Relaxed structures from a DFT study of these cases:
- the reaction Ga(tfac)* + Cl* + Htfac(g) → Ga(tfac)2* + HCl(g) (tfac = trifluoroacetylacetonate) at a top Ga atom (originally bonded to 3 N and 2 Cl) on GaN(0001), with three Cl for every four top Ga atoms
- a top Ga atom (originally bonded to 3 N and 2 Cl) carrying 1 tfac (the surface has 1 Cl fewer; tfac = trifluoroacetylacetonate) on GaN(0001), with three Cl for every four top Ga atoms
- a top Ga atom (originally bonded to 3 N and 2 Cl) carrying 2 tfac (the surface has 2 Cl fewer; tfac = trifluoroacetylacetonate) on GaN(0001), with three Cl for every four top Ga atoms

They can include metastable forms and reference structures, such as a clean host or a free molecule. Learned potentials proposed many of the starting structures, and made any amorphous part.

A slab (C10Cl7F6Ga48H17N48O4), relaxed in r2SCAN+rVV10 with the first 57 atoms held:
140
Lattice="11.0056 0 0 -5.5028 9.5311 0 0 0 32.5" pbc="T T F"
H 1.829 0.009 6
H -0.906 1.589 6
H 1.829 3.167 6
H 7.332 3.187 6
H 4.597 4.766 6
H 7.332 6.345 6
H 1.829 6.364 6
H -0.906 7.943 6
H 1.829 9.522 6
N 7.339 0.003 7.02
N 4.586 1.589 6.954
N 10.085 1.589 7.02
N 1.836 3.18 7.02
N 7.339 3.174 7.02
N -0.917 4.766 6.954
N 4.582 4.766 7.02
N -3.667 6.357 7.02
N 1.836 6.351 7.02
N -0.921 7.943 7.02
N 4.586 7.943 6.954
N -3.667 9.528 7.02
Ga 3.708 0.068 7.603
Ga 0.917 1.589 7.639
Ga 6.341 1.589 7.603
Ga 3.708 3.109 7.603
Ga -1.795 3.245 7.603
Ga 0.838 4.766 7.603
Ga 6.42 4.766 7.639
Ga -1.795 6.286 7.603
Ga 3.708 6.422 7.603
Ga 0.917 7.943 7.639
Ga 6.341 7.943 7.603
Ga 3.708 9.463 7.603
N 3.668 0 9.56
N 9.171 0 9.56
N 0.917 1.589 9.56
N 6.42 1.589 9.56
N -1.834 3.177 9.56
N 3.668 3.177 9.56
N 0.917 4.766 9.56
N 6.42 4.766 9.56
N -1.834 6.354 9.56
N 3.668 6.354 9.56
N -4.586 7.943 9.56
N 0.917 7.943 9.56
Ga 1.834 0 10.198
Ga 7.337 0 10.198
Ga -0.917 1.589 10.198
Ga 4.586 1.589 10.198
Ga 1.834 3.177 10.198
Ga 7.337 3.177 10.198
Ga -0.917 4.766 10.198
Ga 4.586 4.766 10.198
Ga -3.669 6.354 10.198
Ga 1.834 6.354 10.198
Ga -0.917 7.943 10.198
Ga 4.586 7.943 10.198
N 1.839 0.002 12.145
N 7.33 0.026 12.139
N -0.896 1.569 12.147
N 4.585 1.585 12.147
N 1.82 3.17 12.144
N 7.344 3.184 12.13
N -0.918 4.766 12.136
N 4.586 4.754 12.123
N -3.671 6.371 12.142
N -0.898 7.944 12.13
N 1.826 6.347 12.159
N 4.566 7.936 12.155
Ga -1.821 3.163 12.739
Ga 6.41 4.763 12.731
Ga -1.822 6.369 12.744
Ga 9.151 0.005 12.776
Ga 0.947 1.58 12.815
Ga 0.907 4.744 12.796
Ga 3.67 6.316 12.777
Ga -4.598 7.965 12.77
Ga 0.927 7.971 12.752
Ga 3.688 0.007 12.865
Ga 6.39 1.619 12.86
Ga 3.668 3.153 12.857
N -1.749 3.153 14.677
N 3.589 3.274 14.71
N 6.421 4.782 14.678
N -1.847 6.329 14.702
N 3.642 6.321 14.746
N 0.96 8.003 14.721
N -1.885 9.352 14.727
N 0.955 1.558 14.796
N 6.567 1.677 14.756
N 0.844 4.783 14.79
N 6.344 7.924 14.755
N 3.661 9.524 14.758
Ga 7.407 3.243 15.246
Ga 1.794 6.364 15.219
Ga 7.326 6.361 15.165
Ga 7.302 0.1 15.32
Ga -0.884 1.562 15.289
Ga -0.897 7.921 15.328
Ga 4.522 7.913 15.295
Ga 1.888 3.177 15.407
Ga 4.583 4.669 15.371
Ga -0.984 4.764 15.359
Ga -3.598 9.49 15.405
H 4.9 1.216 16.255
Cl -2.584 4.479 17.185
C 4.833 1.105 17.342
Cl -0.142 6.982 17.303
Cl 3.598 7.742 17.418
O 7.163 0.582 17.516
Cl 5.042 4.827 17.517
Cl -3.607 8.807 17.518
H 4.466 0.095 17.562
Cl -0.835 1.5 17.574
Cl 1.734 3.549 17.574
H 4.104 1.812 17.733
C 6.132 1.243 18.008
Ga 8.686 0.124 18.798
C 6.199 2.058 19.139
H 5.304 2.614 19.368
O 1.921 8.546 19.743
O 8.414 1.662 19.908
C 7.303 2.27 19.94
H 1.04 5.852 19.875
O 4.665 9.094 19.889
F 6.618 6.828 20.032
C 2.238 7.494 20.397
C 4.639 7.994 20.53
C 1.126 6.556 20.711
F 8.182 4.277 20.797
H 0.182 7.093 20.781
C 3.553 7.181 20.79
C 7.247 3.351 21.029
C 6.027 7.537 21.005
F 6.056 3.959 21.081
H 3.719 6.267 21.339
F -4.199 8.577 21.297
H 1.319 5.981 21.614
F 5.95 6.755 22.093
F 7.486 2.806 22.229
